Calculated properties

Q: What does transition-state theory on RPBE with r²SCAN+rVV10's prefactor give for a single Ru adatom on the Cu(100) surface alloy with 25 at.% Ni in the outermost layer (remark: not checked against measurements; the added element's arrangement is assumed)?
A: The hopping rate per path in the easiest direction at 25 °C is 1.1e-07 s⁻¹, the hopping rate per path in the easiest direction at 100 °C is 0.00094 s⁻¹, the hopping rate per path in the easiest direction at 250 °C is 29 s⁻¹ and the hopping rate per path in the easiest direction at 400 °C is 8900 s⁻¹.

Task: estimate the transition-state theory on PBEsol with r²SCAN+rVV10's prefactor result for a single Cu adatom on one pseudomorphic layer of Pt grown on Ru(0001) (remark: not checked against measurements; the added element's arrangement is assumed; only a scale, as the barrier is under 3 kT).
Answer: hopping rate per path in the easiest direction at 400 °C 2e+11 s⁻¹

Q: What does transition-state theory on RPBE with r²SCAN+rVV10's prefactor give for a single Mo adatom on W(110) with Ge in a quarter of its top layer (remark: not checked against measurements; the adatom is metastable, as it's lower once it enters or rearranges the surface; the added element's arrangement is assumed)?
A: The hopping rate per path in the easiest direction at 25 °C is 0.0036 s⁻¹, the hopping rate per path in the easiest direction at 100 °C is 3.3 s⁻¹, the hopping rate per path in the easiest direction at 250 °C is 7700 s⁻¹ and the hopping rate per path in the easiest direction at 400 °C is 570000 s⁻¹.

Q: What does transition-state theory on r²SCAN+rVV10 with PBEsol's prefactor give for a single Ru adatom on Mo(100) (remark: this method missed its lab check on barriers; the program warned about an electronic state; the slab's magnetism may be an artefact)?
A: The hopping rate per path in the easiest direction at 25 °C is 6.6e-08 s⁻¹, the hopping rate per path in the easiest direction at 100 °C is 0.00054 s⁻¹, the hopping rate per path in the easiest direction at 250 °C is 16 s⁻¹ and the hopping rate per path in the easiest direction at 400 °C is 4600 s⁻¹.